According to HSE06 on r²SCAN+rVV10 geometries, polar orthorhombic (Pca21) Hf0.5Zr0.5O2 with Ge on 3.12% of the cation sites and Ce on 3.12% of the cation sites (stress-free, one quasi-random Hf15Zr15GeCeO64 cell, lowest unconstrained path found for polarization reversal in 32 formula units) has a calculated band-gap energy (at the transition state) of 4.11 eV.

According to HSE06 on r²SCAN+rVV10 geometries, sphalerite-type GaN with P on 4.17% of the anion positions (no external stress, supercell composition Ga48P2N46) (remark: this method missed its lab check) has a calculated band-gap energy (counting any defect levels) of 2.69 eV.

At the HSE06 on r²SCAN+rVV10 geometries level, the 8-formula-unit perovskite BaZrO3 cell containing 1 In in place of Zr and 1 H on interstitial sites (Pm-symmetry configuration, lowest in energy of those found, stress σ = 0) (remark: not checked against measurements) shows a calculated band-gap energy of 4.71 eV.

At the HSE06 on r²SCAN+rVV10 geometries level, a perovskite (SrZrO3)_8 cell with 1 O missing and Sr occupying 1 of the Zr positions (energetically preferred among sampled configurations, mechanically free, P1 structure) (remark: not checked against measurements) shows a calculated band-gap energy of 4.11 eV.